With DFT-HSE06, we obtain for the (11-20) surface of MgCdSTe in R3m (6.5 Å film) a calculated band gap of 2.66 eV. Calculations on a thin (110)-oriented layer of Pt1 Ti1 (thickness ≈ 8 Å, Ni substituted for the outermost Pt) with HISS yield a calculated band gap of 0.00 eV. Calculations on a thin (100)-oriented layer of ordered Mg0.25Zn0.75O (thickness ≈ 11 Å, Cd substituted for the outermost Zn) with DFT-HSE06 yield a calculated band gap of 1.58 eV. Calculations on Mo1 Ta3 W4 in P4/mmm, no. 123 with DFT-HSE06 yield a calculated band gap of 0.00 eV. With DFT-HSE06, we obtain for Al4 Co2 Ni1 in R3m, no. 160 a calculated band gap of 0.00 eV. With vdW-DF3-opt2, we obtain for Cu1 Ge2 Mg3 Sc3 in P-62m, no. 189 a calculated band gap of 0.00 eV. With DFT-HSE06, we obtain for a 2D sheet of Ge1 Ni5 S2 in I4/mmm, no. 139 (number of layers: 2) a calculated band gap of 0.00 eV. With HISS, we obtain for Nb2TaMo5W in Cm a calculated band gap of 0.00 eV.